Computed values

| Compound | Case | Method | Remark | Mixing energy relative to isostructural SnGeSe₄ and SnGeS₄ sheets [meV/atom] |
|---|---|---|---|---|
| SnGeSe₃S | two-dimensional (2D) nanosheet | PBE | doubtful: it includes the strain energy of another functional's geometry | 0.730 |